compound; symmetry; system; theory; remark; result; measured
TiI4 adsorbed on Ru(0001), with a quarter layer of O in hcp hollows (2×2); -; coverage 0.99 per nm², intact; rev-vdW-DF2; "not checked against measurements; partly dissociated, with a bond stretched by over 18%; at best metastable, as a reacted form is lower in r2SCAN+rVV10; a bond of the surface opens"; ΔE_ads (negative means binding) -4.34 eV; -
hydroxylated monoclinic HfO2(-111), with 2.3 terminal OH and 2.3 bridging OH per nm²; -; "surface Hf atom (bonded to 6 O, and to Cl of the adsorbate; 1.9 Å below the adsorbate-free surface's top heavy atom) beside intact adsorbed Cl2, coverage 0.76 per nm²"; r2SCAN+rVV10; -; "Hf-O bond length (min) 2.00 angstrom; maximum bond distance r_max(Hf–O) 2.25 angstrom; surface–adsorbate Hf–Cl bond length 3.08 angstrom"; -
reaction of adsorbed Al(CH₃)₂ with adsorbed MoO₂Br₂ to form adsorbed Al(CH₃)₂Br and MoO₂Br on Mo(110); -; -; r2SCAN+rVV10//rev-vdW-DF2; "the same calculation in rev-vdW-DF2 missed its lab check; only an estimate, as no saddle converged; a reactant or product has no intact minimum"; barrier height from the separately adsorbed reactants 0.36 eV; -
uncovered W(100) substrate; -; one impact of a neutral 15 eV He atom, incident along the normal, on a line that passes 1.45 Å from W at the top and 1.70 Å from W at the top, slab at 0 K, at the moment of the greatest force on the projectile; r2SCAN+rVV10 on r2SCAN geometries; "not checked against measurements; one trajectory, not a mean"; P.E. w.r.t. the resting slab and a non-interacting projectile 13.47 eV; -
Si(111), with one H on each top Si atom; -; etch step (*Si)SiH2F + H2O(g) → *SiH + SiH2F(OH)(g) (H2O breaking the last Si-Si back bond), 1.15 nm² cell; transition-state theory on HSE06-D3(BJ)//r2SCAN+rVV10 with a CCSD(T) cluster correction; r2SCAN+rVV10 missed its lab check on barriers; "log10 reaction rate (s⁻¹ per free site, from gas, 1 Torr, 25 °C) -17.8; log10 reaction rate (s⁻¹ per free site, from gas, 1 Torr, 250 °C) -9.3; log10 reaction rate (s⁻¹ per free site, from gas, 1 Torr, 600 °C) -4.6; log base 10 of the per-second reaction rate constant of the adsorbed species at 25 °C -11.0"; -
reaction Ir(MeCp)(chd)* → Ir(cyclo[C(CH2)CHCHCHCH])(chd)* + H* on Ir(111) precovered with 3.7 NH per nm²; -; 1.61 nm² cell, chd: 1,3-cyclohexadiene; r2SCAN+rVV10//rev-vdW-DF2; "the same calculation in rev-vdW-DF2 missed its lab check on clean surfaces' barriers; the search may have missed a lower arrangement of the layer"; activation energy (E_a) relative to the adsorbed reactant state 1.03 eV; -
Pd adatom on a free-standing 1T-TiS₂ monolayer with a nearest-neighbour S divacancy across the layer, one vacancy in the top and one in the bottom face; -; -; HSE06+rVV10 on r2SCAN+rVV10 geometries; "not checked against measurements; the empty opening is metastable; a trap on the path costs more to leave; assumes that the spin changes freely"; E_b for penetration through the sheet, from the landing site 0.21 eV; -
tetragonal (P42/nmc) ZrO2 with Ca on 3.12% of the cation sites and compensating vacancies on 1.56% of the O sites; -; clamped to the polar phase's (111) plane at 0% biaxial strain, in its own lowest orientation, one quasi-random Zr31CaO63 cell; LDA; not checked against measurements; one third of the trace of the optical dielectric tensor 5.51; -
amorphous Ga-Zn-O with Ga:Zn = 1:1; -; "Zn atom (neighbours O at 1.88, 1.90, 2.05 and 2.23 Å; nearest metal Zn at 3.01 Å; 3.4 Å from the defect) at an O vacancy holding one H (charge 0; as H on metal; the missing O was bonded to 2 Ga and 1 Zn; nearest metals Zn at 1.8 Å, Ga at 1.9 Å, Zn at 2.5 Å, Ga at 2.8 Å and Ga at 3.3 Å)"; HSE06 on r2SCAN geometries; "a learned potential made the glass; this form is never the stable one in HSE06"; "integrated s spin density within the atom's PAW sphere 0.002 electrons; p component of the local spin magnetization in the PAW sphere 0.001 electrons; d-projected spin population within the atomic PAW sphere 0.001 electrons"; -
InGaZnO₄ in the amorphous state; -; O atom (bonded to 2 In and 1 Ga at 1.89 to 2.10 Å), quenched structure 3, no defects; r²SCAN; "such values missed their lab check; a learned potential made the glass"; "C_Q (e²qQ/h) of ¹⁷O 5.74 MHz; quadrupolar asymmetry 0.43"; -
Fe; Im-3m; -; rev-vdW-DF2; -; atomisation energy per atom 5.03 eV/atom; cohesive energy 4.2 eV per atom (bcc)
Cl on Se's site in free-standing monolayer WSe2 (2H) under 2% biaxial tension; -; -; r2SCAN+rVV10; -; thermodynamically stable charge state with the Fermi level at mid-gap 1 e; -
gaseous PtI2; -; name: platinum diiodide; CCSD(T)//ωB97X-D3(BJ); not checked against measurements; adiabatic EA 3.59 eV; -
wurtzite CoO(0001) with 5.7 bridging OH per nm² (a model of native cobalt oxide); -; "HfCl4 adsorbed on a full inhibitor layer of aniline (bound by aniline + OH* → C6H6N* + H2O; 3.6 per nm²), supercell area of 1.40 nm²"; transition-state theory on r2SCAN+rVV10; "not checked against measurements; with estimated vibrations"; "Arrhenius activation energy for molecular desorption (250 °C) 2.42 eV; log₁₀ of the Arrhenius prefactor for desorption of the intact molecule, in s⁻¹, at 250 °C 17.9; log10 of the molecular desorption rate constant in s⁻¹ at 150 °C -10.9; log10 of the molecular desorption rate constant in s⁻¹ at 250 °C -5.4; log10 of the molecular desorption rate constant in s⁻¹ at 350 °C -1.7"; -
amorphous Si₃N₄, surface groups: 4.3 NH₂/nm² + 4.3 NH/nm²; -; "reaction Ru(dmbd)(CO)3 → RuC9H10O3(NH2)* (in which the surface's Si-N bond parts, with what it took from the surface in brackets; Ru(dmbd)(CO)3 = tricarbonyl(2,3-dimethylbutadiene)ruthenium) at a full inhibitor layer of acetic acid (bound by AcOH + NH2* → C2H3O2* + NH3; 4.3 per nm²), less one molecule per cell,, 1.16 nm² periodic slab, gas held at 10 Pa"; transition-state theory on rev-vdW-DF2//r2SCAN+rVV10; "not checked against measurements; an unconfirmed saddle; its edge-sharing tetrahedra may be unusually reactive; one patch of a glass that a learned potential made; the slab has a lower form; with estimated vibrations"; "k_B T² d ln k/dT for the reaction from the adsorbed state at 250 °C 1.69 eV; log10[k(250 °C)/s⁻¹] for the adsorbed precursor state reacting -4.9; log10(k_−1/s⁻¹) for the reverse step at 250 °C -0.9; log10 of the reactive sticking probability at 250 °C -17.9"; -
bixbyite In₂O₃; -; gallium on the indium site, S₆ site of the In sublattice, net charge +2; GGA-PBEsol; rough, as an atom is too loosely held to be harmonic; "Ga self-force constant along the softest principal axis 6.6 eV/Å²; on-site IFC of Ga (intermediate axis) 21.3 eV/Å²; on-site spring constant k_max of gallium in the direction of greatest stiffness 22.4 eV/Å²"; -